compound; space group; case; functional; remark; formation energy [eV/atom]; observed
Pd4NiAgIn6; I4/mmm; -; r²SCAN; -; -0.37; -
Sc2LiCu2; I4/mmm; -; HSE06; -; -0.10; -
Ni12AlBi3; P4/mmm; -; r2SCAN+rVV10; -; 0.05; -
Ag4SnBi; F-43m; -; r2SCAN+SOC; -; 0.13; -
Nb2MoPt; P4/mmm; -; r²SCAN; -; -0.35; -
MgCu2I4; I-42m; -; HSE06; -; -0.78; -
Zn8Sn; I4/mmm; -; PBEsol; -; 0.07; -
LaRhZn; P-62m; -; PBEsol; -; -0.61; -
SeO2Br2; P4/mmm; -; RPA@r2SCAN; -; 0.15; -
Hf2CrSi2; C2/m; spins ferromagnetic; r²SCAN; -; -0.64; -
ScMnNi4; F-43m; -; PBEsol; -; -0.30; -
Cd2SnGeBi4; Ama2; -; AM05; doubtful: it includes the strain energy of another functional's geometry; 0.20; -
V5CuFe4; P4/mmm; -; AM05; doubtful: it includes the strain energy of another functional's geometry; -0.08; -
LaCoInGaBi; P-1; P-1 site ordering; BEEF-vdW; doubtful: it includes the strain energy of another functional's geometry; -0.30; -
alamosite (lead metasilicate); -; -; SevenNet-0 (machine-learned potential); -; -2.22; formation enthalpy -273.83 kcal/mol (alamosite)
Ca3Al2S5Se; R3; -; LDA; doubtful: it includes the strain energy of another functional's geometry; -1.66; -
IrC6N6H3; P-31m; -; r²SCAN; -; 0.17; -
Cs2SiH6; Fm-3m; -; PET-MAD-S 1.6 (machine-learned potential); -; -0.25; -
TiZr2Cu; P4mm; -; PET-MAD-S 1.6 (machine-learned potential); -; -0.04; -
Fe5PtNi2; I4/mmm; -; PET-OMat-S (machine-learned potential); -; -0.07; -
Pb6Zn4Se2TeS7; Pm; -; PET-OMat-S (machine-learned potential); -; -0.53; -
SnSi3Te8; C2; -; revTPSS; doubtful: it includes the strain energy of another functional's geometry; -0.07; -
Hf2CoIn; P4/mmm; -; r²SCAN; -; -0.27; -
CoPd4Ga5; P4/mmm; -; r²SCAN; doubtful: it includes the strain energy of another functional's geometry; -0.50; -
MnIr2Si; Fm-3m; -; r²SCAN; doubtful; -0.55; -
MgIn; C2/m; -; r²SCAN; -; -0.10; -
NbPt3S3Se5; P3m1; -; rVV10; -; -0.48; -
Zn2Cd3S3Se2; Imm2; -; PBEsol; -; -0.64; -
Zr2VTe4; P-1; -; HSE06; doubtful: it includes the strain energy of another functional's geometry; -1.03; -
Ta3Ir4Al; P4/mmm; -; HSE06; doubtful: it includes the strain energy of another functional's geometry; -0.88; -
CsGeBiBr6; P312; -; PBEsol; -; -1.08; -
PrAgAl3; I4mm; -; PET-OMat-S (machine-learned potential); -; -0.43; -